Computed values

Within r2SCAN with a full core hole, an O atom (neighbours In at 2.02 Å (which has 5 O), In at 2.03 Å (6 O), Zn at 2.09 Å (5 O); 3.99 Å from the defect) at an O vacancy (charge +2; the missing O was bonded to 4 In; nearest metals In at 2.0 Å, In at 2.6 Å, In at 2.6 Å, In at 2.7 Å and In at 3.6 Å) in amorphous In-Ga-Zn oxide (In:Ga:Zn = 4:1:1) (remark: such values missed their lab check; a learned potential made the glass; includes a lasting rearrangement of the glass) is found to have a defect-induced shift of the same atom's O K-edge onset of -0.30 eV and a defect-induced shift of the same atom's O K-edge absorption centroid of -0.21 eV.

An O atom (neighbours Ga at 1.82 Å (which has 4 O), Ga at 1.94 Å (5 O), Ga at 1.96 Å (5 O); 2.17 Å from the defect) at an O vacancy (charge +2; the missing O was bonded to 2 In and 1 Ga; nearest metals Ga at 2.1 Å, In at 2.2 Å, In at 2.4 Å, Ga at 2.9 Å and Ga at 3.4 Å) in amorphous In-Ga oxide (In:Ga = 1:2) was studied in r2SCAN with half a core hole (remark: such values missed their lab check; a learned potential made the glass), where its defect-induced shift of the same atom's O K-edge onset equals 0.33 eV and its defect-induced shift of the same atom's O K-edge absorption centroid equals -0.02 eV.

Within LAK with a full core hole on r2SCAN geometries, an O atom (of a hydroxyl; neighbours Ga at 1.86 Å (which has 5 O), In at 2.11 Å (6 O); H at 1.015 Å; 1.01 Å from the defect) at interstitial H (charge +1; as a hydroxyl; nearest metals Ga at 2.3 Å, In at 2.7 Å, In at 2.7 Å, In at 2.9 Å and In at 2.9 Å) in amorphous 3:1:2 indium-gallium-zinc oxide (remark: such values missed their lab check; a learned potential made the glass; includes a lasting rearrangement of the glass) is found to have a defect-induced shift of the same atom's O K-edge onset of 1.52 eV and a defect-induced shift of the same atom's O K-edge absorption centroid of 1.58 eV.

An O atom (of a hydroxyl; neighbours In at 2.27 Å (which has 5 O), In at 2.28 Å (5 O), In at 2.29 Å (6 O); H at 0.967 Å; 0.97 Å from the defect) at interstitial H (charge +1; as a hydroxyl; nearest metals In at 2.5 Å, Ga at 2.6 Å, In at 2.7 Å, In at 2.7 Å and In at 2.7 Å) in amorphous In-Ga-Zn oxide (In:Ga:Zn = 3:1:1) was studied in LAK with a full core hole on r2SCAN geometries (remark: such values missed their lab check; a learned potential made the glass), where its defect-induced shift of the same atom's O K-edge onset equals 2.23 eV and its defect-induced shift of the same atom's O K-edge absorption centroid equals 0.92 eV.

An O atom (neighbours Ga at 1.81 Å (which has 4 O), Ga at 1.93 Å (5 O), Zn at 1.97 Å (4 O); 2.85 Å from the defect) at an O vacancy (charge +2; the missing O was bonded to 2 Ga and 1 Zn; nearest metals Ga at 1.6 Å, Ga at 2.4 Å, Zn at 2.8 Å, Ga at 3.4 Å and Ga at 3.6 Å) in amorphous oxide of Ga and Zn in the atomic ratio 5:1 was studied in r2SCAN with half a core hole (remark: such values missed their lab check; a learned potential made the glass), where its defect-induced shift of the same atom's O K-edge onset equals 0.13 eV and its defect-induced shift of the same atom's O K-edge absorption centroid equals -0.11 eV.

An O atom (of a hydroxyl; neighbours Zn at 2.03 Å (which has 5 O), Zn at 2.05 Å (4 O), In at 2.26 Å (6 O); H at 0.969 Å; 0.97 Å from the defect) at interstitial H (charge +1; as a hydroxyl; nearest metals Zn at 2.4 Å, Zn at 2.4 Å, Zn at 2.5 Å, Zn at 2.6 Å and In at 2.8 Å) in amorphous In-Zn oxide (In:Zn = 1:2) was studied in r2SCAN with half a core hole (remark: such values missed their lab check; a learned potential made the glass), where its defect-induced shift of the same atom's O K-edge onset equals 1.86 eV and its defect-induced shift of the same atom's O K-edge absorption centroid equals 1.24 eV.

Within LAK with a full core hole on r2SCAN geometries, an O atom (neighbours Zn at 2.01 Å (which has 4 O), Zn at 2.02 Å (4 O), In at 2.17 Å (5 O), In at 2.36 Å (5 O); 2.58 Å from the defect) at an O vacancy (charge +2; the missing O was bonded to 2 In and 2 Zn; nearest metals In at 2.4 Å, In at 2.5 Å, Zn at 2.5 Å, Zn at 2.9 Å and Zn at 2.9 Å) in amorphous oxide of In and Zn in the atomic ratio 1:3 (remark: such values missed their lab check; a learned potential made the glass) is found to have a defect-induced shift of the same atom's O K-edge onset of -0.31 eV and a defect-induced shift of the same atom's O K-edge absorption centroid of -0.26 eV.

An O atom (of a hydroxyl; neighbours In at 2.25 Å (which has 6 O), In at 2.27 Å (6 O), In at 2.28 Å (6 O); H at 0.983 Å; 0.98 Å from the defect) at interstitial H (charge +1; as a hydroxyl; nearest metals In at 2.8 Å, In at 2.9 Å, In at 2.9 Å, In at 3.0 Å and In at 3.0 Å) in amorphous In-Ga-Zn oxide (In:Ga:Zn = 10:1:1) was studied in r2SCAN with a full core hole (remark: such values missed their lab check; a learned potential made the glass; includes a lasting rearrangement of the glass), where its defect-induced shift of the same atom's O K-edge onset equals 1.64 eV and its defect-induced shift of the same atom's O K-edge absorption centroid equals 1.17 eV.

Within LAK with a full core hole on r2SCAN geometries, an O atom (neighbours Ga at 1.82 Å (which has 4 O), Ga at 1.91 Å (4 O), Ga at 1.92 Å (4 O); 1.84 Å from the defect) at an O vacancy (charge +2; the missing O was bonded to 1 In and 2 Ga; nearest metals Ga at 1.9 Å, Ga at 2.2 Å, In at 2.7 Å, Ga at 3.2 Å and Zn at 3.5 Å) in a-InGaZnO4 (low density, 5.24 g/cc) (remark: such values missed their lab check; a learned potential made the glass) is found to have a defect-induced shift of the same atom's O K-edge onset of -0.46 eV and a defect-induced shift of the same atom's O K-edge absorption centroid of 0.24 eV.

Within r2SCAN with half a core hole, an O atom (neighbours Ga at 1.81 Å (which has 4 O), In at 2.05 Å (6 O), In at 2.08 Å (6 O); 3.52 Å from the defect) at an O vacancy (charge +2; the missing O was bonded to 2 In and 1 Ga; nearest metals Ga at 1.9 Å, In at 2.5 Å, In at 2.8 Å, In at 3.2 Å and In at 3.6 Å) in amorphous oxide of In and Ga in the atomic ratio 2:1 (remark: such values missed their lab check; a learned potential made the glass; includes a lasting rearrangement of the glass) is found to have a defect-induced shift of the same atom's O K-edge onset of -0.37 eV and a defect-induced shift of the same atom's O K-edge absorption centroid of 0.40 eV.

Within r2SCAN with half a core hole, an O atom (of a hydroxyl; neighbours Zn at 1.97 Å (which has 4 O), Zn at 1.98 Å (4 O), Zn at 2.46 Å (5 O); H at 0.971 Å; 0.97 Å from the defect) at interstitial H (charge +1; as a hydroxyl; nearest metals Zn at 2.3 Å, Zn at 2.3 Å, Zn at 2.5 Å, Zn at 2.6 Å and Zn at 2.6 Å) in amorphous oxide of Ga and Zn in the atomic ratio 1:5 (remark: such values missed their lab check; a learned potential made the glass) is found to have a defect-induced shift of the same atom's O K-edge onset of 1.88 eV and a defect-induced shift of the same atom's O K-edge absorption centroid of 1.25 eV.

An O atom (of a hydroxyl; neighbours Zn at 1.89 Å (which has 4 O), Zn at 1.89 Å (4 O); H at 0.992 Å; 0.99 Å from the defect) at interstitial H (charge +1; as a hydroxyl; nearest metals Zn at 2.3 Å, Ga at 2.4 Å, Zn at 2.5 Å, Ga at 2.7 Å and Ga at 3.2 Å) in amorphous Ga-Zn oxide (Ga:Zn = 2:1) was studied in r2SCAN with a full core hole (remark: such values missed their lab check; a learned potential made the glass; includes a lasting rearrangement of the glass), where its defect-induced shift of the same atom's O K-edge onset equals 0.80 eV and its defect-induced shift of the same atom's O K-edge absorption centroid equals 0.95 eV.

An O atom (neighbours Ga at 1.91 Å (which has 5 O), Zn at 1.97 Å (4 O), Ga at 1.98 Å (4 O), In at 2.23 Å (6 O); 2.34 Å from the defect) at an O vacancy (charge 0; the missing O was bonded to 1 In, 2 Ga and 1 Zn; nearest metals In at 1.6 Å, Ga at 1.6 Å, Ga at 2.7 Å, Zn at 3.1 Å and Ga at 3.2 Å) in amorphous 3:2:1 indium-gallium-zinc oxide was studied in r2SCAN with half a core hole (remark: such values missed their lab check; a learned potential made the glass; the structure isn't a minimum in HSE06), where its defect-induced shift of the same atom's O K-edge onset equals -0.48 eV and its defect-induced shift of the same atom's O K-edge absorption centroid equals -0.17 eV.

Within r2SCAN with a full core hole, a hydroxyl's O at interstitial H (charge +1) in amorphous In-Zn oxide (In:Zn = 5:1) (remark: such values missed their lab check; a learned potential made the glass; some sites include a lasting rearrangement of the glass) is found to have an O K-edge XANES onset energy shift with respect to the same atom in the defect-free host, 28-site average of 1.97 eV, a change in onset energy of an atom's O K-edge absorption on introducing the defect, lowest of 28 sites of 1.34 eV, an O K-edge absorption onset shift relative to the same atom without the defect, maximum over 28 sites of 2.37 eV, a variability (1 SD) of the O K-edge absorption threshold shift across 28 sites of 0.25 eV, a chemical shift of the O K-edge NEXAFS onset from the same atom's defect-free value, mean across the 6 sites with 2 In and 1 Zn in the first coordination shell of 1.90 eV and a shift of the O K-edge absorption onset relative to the same atom without the defect, mean over the 17 sites bonded to 3 In of 1.96 eV.

An O atom (of a hydroxyl; neighbours Ga at 1.89 Å (which has 4 O), Ga at 1.92 Å (4 O); H at 0.973 Å; 0.97 Å from the defect) at interstitial H (charge +1; as a hydroxyl; nearest metals Ga at 2.4 Å, Ga at 2.5 Å, Ga at 2.7 Å, Ga at 3.0 Å and Ga at 3.5 Å) in Ga2O3 with an amorphous structure was studied in r2SCAN with half a core hole (remark: such values missed their lab check; a learned potential made the glass; includes a lasting rearrangement of the glass), where its defect-induced shift of the same atom's O K-edge onset equals 1.99 eV and its defect-induced shift of the same atom's O K-edge absorption centroid equals 1.14 eV.

Within r2SCAN with half a core hole, an O atom (of a hydroxyl; neighbours Ga at 1.88 Å (which has 4 O), Zn at 2.00 Å (5 O); H at 0.966 Å; 0.97 Å from the defect) at interstitial H (charge +1; as a hydroxyl; nearest metals Ga at 2.4 Å, Zn at 2.4 Å, Ga at 3.0 Å, Zn at 3.1 Å and Zn at 3.5 Å) in amorphous oxide of Ga and Zn in the atomic ratio 1:1 (remark: such values missed their lab check; a learned potential made the glass) is found to have a defect-induced shift of the same atom's O K-edge onset of 1.27 eV and a defect-induced shift of the same atom's O K-edge absorption centroid of 1.13 eV.

Within r2SCAN with half a core hole, an O atom (neighbours Ga at 1.86 Å (which has 4 O), Zn at 2.10 Å (4 O), Zn at 2.19 Å (4 O), In at 2.19 Å (5 O); 2.37 Å from the defect) at an O vacancy (charge 0; the missing O was bonded to 2 In, 1 Ga and 1 Zn; nearest metals In at 1.9 Å, In at 2.2 Å, Ga at 2.4 Å, Zn at 3.0 Å and Zn at 3.4 Å) in amorphous 2:1:3 indium-gallium-zinc oxide (remark: such values missed their lab check; a learned potential made the glass; includes a lasting rearrangement of the glass) is found to have a defect-induced shift of the same atom's O K-edge onset of -0.74 eV and a defect-induced shift of the same atom's O K-edge absorption centroid of -0.46 eV.

An O atom (of a hydroxyl; neighbours Zn at 1.99 Å (which has 4 O), Zn at 2.07 Å (4 O), In at 2.17 Å (5 O); H at 1.022 Å; 1.02 Å from the defect) at interstitial H (charge +1; as a hydroxyl; nearest metals Zn at 2.4 Å, Zn at 2.5 Å, Zn at 2.5 Å, Zn at 2.6 Å and In at 2.7 Å) in amorphous In-Zn oxide (In:Zn = 1:5) was studied in r2SCAN with a full core hole (remark: such values missed their lab check; a learned potential made the glass), where its defect-induced shift of the same atom's O K-edge onset equals 1.49 eV and its defect-induced shift of the same atom's O K-edge absorption centroid equals 1.24 eV.

An O atom (neighbours Ga at 1.90 Å (which has 3 O), Zn at 1.94 Å (4 O), In at 2.13 Å (5 O); 1.94 Å from the defect) at an O vacancy (charge 0; the missing O was bonded to 2 In, 1 Ga and 1 Zn; nearest metals Ga at 1.6 Å, In at 1.7 Å, Zn at 2.1 Å, In at 2.5 Å and In at 3.5 Å) in amorphous In-Ga-Zn oxide (In:Ga:Zn = 2:3:1) was studied in r2SCAN with a full core hole (remark: such values missed their lab check; a learned potential made the glass), where its defect-induced shift of the same atom's O K-edge onset equals -0.23 eV and its defect-induced shift of the same atom's O K-edge absorption centroid equals -0.81 eV.

An O atom (of a hydroxyl; neighbours Zn at 2.18 Å (which has 5 O), In at 2.24 Å (5 O), In at 2.25 Å (5 O); H at 0.986 Å; 0.99 Å from the defect) at interstitial H (charge +1; as a hydroxyl; nearest metals Zn at 2.3 Å, Zn at 2.3 Å, Zn at 2.6 Å, In at 2.6 Å and In at 2.8 Å) in amorphous oxide of In and Zn in the atomic ratio 1:1 was studied in r2SCAN with half a core hole (remark: such values missed their lab check; a learned potential made the glass), where its defect-induced shift of the same atom's O K-edge onset equals 1.76 eV and its defect-induced shift of the same atom's O K-edge absorption centroid equals 1.48 eV.

An O atom (of a hydroxyl; neighbours Ga at 1.93 Å (which has 4 O), Zn at 2.05 Å (4 O), In at 2.24 Å (6 O); H at 0.980 Å; 0.98 Å from the defect) at interstitial H (charge +1; as a hydroxyl; nearest metals Ga at 2.4 Å, Zn at 2.6 Å, In at 2.7 Å, Ga at 2.8 Å and In at 2.9 Å) in amorphous 2:2:1 indium-gallium-zinc oxide was studied in r2SCAN with a full core hole (remark: such values missed their lab check; a learned potential made the glass), where its defect-induced shift of the same atom's O K-edge onset equals 2.50 eV and its defect-induced shift of the same atom's O K-edge absorption centroid equals 0.94 eV.

An O atom (of a hydroxyl; neighbours Ga at 2.01 Å (which has 5 O), Ga at 2.12 Å (6 O), In at 2.26 Å (5 O); H at 0.989 Å; 0.99 Å from the defect) at interstitial H (charge +1; as a hydroxyl; nearest metals Ga at 2.4 Å, Ga at 2.5 Å, Ga at 2.6 Å, Ga at 2.6 Å and In at 2.7 Å) in amorphous In-Ga-Zn oxide (In:Ga:Zn = 1:4:1) was studied in r2SCAN with a full core hole (remark: such values missed their lab check; a learned potential made the glass), where its defect-induced shift of the same atom's O K-edge onset equals 2.00 eV and its defect-induced shift of the same atom's O K-edge absorption centroid equals 1.14 eV.

Within r2SCAN with half a core hole, an O atom (of a hydroxyl; neighbours Zn at 2.08 Å (which has 4 O), Zn at 2.11 Å (4 O), In at 2.13 Å (5 O); H at 0.988 Å; 0.99 Å from the defect) at interstitial H (charge +1; as a hydroxyl; nearest metals Zn at 2.4 Å, Zn at 2.6 Å, Ga at 2.6 Å, In at 2.8 Å and Ga at 2.8 Å) in amorphous 1:1:2 indium-gallium-zinc oxide (remark: such values missed their lab check; a learned potential made the glass) is found to have a defect-induced shift of the same atom's O K-edge onset of 2.28 eV and a defect-induced shift of the same atom's O K-edge absorption centroid of 1.41 eV.

An O atom (of a hydroxyl; neighbours Zn at 1.91 Å (which has 4 O), In at 2.30 Å (6 O); H at 0.976 Å; 0.98 Å from the defect) at interstitial H (charge +1; as a hydroxyl; nearest metals Zn at 2.4 Å, In at 2.6 Å, In at 2.8 Å, In at 2.9 Å and In at 3.0 Å) in amorphous oxide of In and Zn in the atomic ratio 2:1 was studied in LAK with a full core hole on r2SCAN geometries (remark: such values missed their lab check; a learned potential made the glass; the structure isn't a minimum in HSE06), where its defect-induced shift of the same atom's O K-edge onset equals 1.78 eV and its defect-induced shift of the same atom's O K-edge absorption centroid equals 1.43 eV.

An O atom (of a hydroxyl; neighbours In at 2.18 Å (which has 6 O), In at 2.20 Å (5 O), In at 2.33 Å (6 O); H at 0.971 Å; 0.97 Å from the defect) at interstitial H (charge +1; as a hydroxyl; nearest metals In at 2.7 Å, In at 2.7 Å, In at 2.8 Å, Ga at 3.1 Å and In at 3.5 Å) in amorphous In-Ga oxide (In:Ga = 3:1) was studied in r2SCAN with a full core hole (remark: such values missed their lab check; a learned potential made the glass), where its defect-induced shift of the same atom's O K-edge onset equals 2.40 eV and its defect-induced shift of the same atom's O K-edge absorption centroid equals 0.86 eV.

An O atom (neighbours In at 2.07 Å (which has 5 O), In at 2.23 Å (6 O), In at 2.27 Å (6 O), In at 2.39 Å (5 O); 2.26 Å from the defect) at an O vacancy (charge +2; the missing O was bonded to 3 In and 1 Ga; nearest metals In at 2.2 Å, In at 2.3 Å, Ga at 2.4 Å, In at 2.5 Å and In at 3.3 Å) in amorphous 2:1:1 indium-gallium-zinc oxide was studied in LAK with a full core hole on r2SCAN geometries (remark: such values missed their lab check; a learned potential made the glass), where its defect-induced shift of the same atom's O K-edge onset equals 0.13 eV and its defect-induced shift of the same atom's O K-edge absorption centroid equals -0.49 eV.

Within r2SCAN with half a core hole, an O atom (neighbours Ga at 1.87 Å (which has 5 O), Ga at 1.88 Å (3 O), In at 2.08 Å (5 O); 2.57 Å from the defect) at an O vacancy (charge 0; the missing O was bonded to 1 In and 2 Ga; nearest metals Ga at 1.6 Å, Ga at 1.6 Å, In at 2.9 Å, Ga at 3.1 Å and Zn at 3.1 Å) in amorphous 1:2:1 indium-gallium-zinc oxide (remark: such values missed their lab check; a learned potential made the glass) is found to have a defect-induced shift of the same atom's O K-edge onset of -0.59 eV and a defect-induced shift of the same atom's O K-edge absorption centroid of -0.15 eV.

An O atom (of a hydroxyl; neighbours Zn at 1.99 Å (which has 4 O), Ga at 2.05 Å (6 O), Zn at 2.08 Å (5 O); H at 0.969 Å; 0.97 Å from the defect) at interstitial H (charge +1; as a hydroxyl; nearest metals Zn at 2.3 Å, Ga at 2.5 Å, Zn at 2.5 Å, In at 2.7 Å and Ga at 2.9 Å) in amorphous 2:1:2 indium-gallium-zinc oxide was studied in LAK with a full core hole on r2SCAN geometries (remark: such values missed their lab check; a learned potential made the glass), where its defect-induced shift of the same atom's O K-edge onset equals 0.99 eV and its defect-induced shift of the same atom's O K-edge absorption centroid equals 0.79 eV.

An O atom (of a hydroxyl; neighbours In at 2.09 Å (which has 5 O), In at 2.16 Å (6 O); H at 0.986 Å; 0.99 Å from the defect) at interstitial H (charge +1; as a hydroxyl; nearest metals Ga at 2.4 Å, In at 2.5 Å, In at 2.5 Å, Zn at 2.7 Å and Ga at 2.9 Å) in amorphous 1:3:2 indium-gallium-zinc oxide was studied in r2SCAN with a full core hole (remark: such values missed their lab check; a learned potential made the glass), where its defect-induced shift of the same atom's O K-edge onset equals 2.35 eV and its defect-induced shift of the same atom's O K-edge absorption centroid equals 1.40 eV.

An O atom (neighbours Ga at 1.83 Å (which has 4 O), Zn at 2.00 Å (4 O), In at 2.11 Å (5 O); 2.72 Å from the defect) at an O vacancy (charge 0; the missing O was bonded to 2 In and 2 Zn; nearest metals Zn at 1.8 Å, In at 1.9 Å, Zn at 2.1 Å, In at 2.4 Å and Ga at 3.4 Å) in amorphous 4:2:3 indium-gallium-zinc oxide was studied in LAK with a full core hole on r2SCAN geometries (remark: such values missed their lab check; a learned potential made the glass), where its defect-induced shift of the same atom's O K-edge onset equals -0.29 eV and its defect-induced shift of the same atom's O K-edge absorption centroid equals -0.11 eV.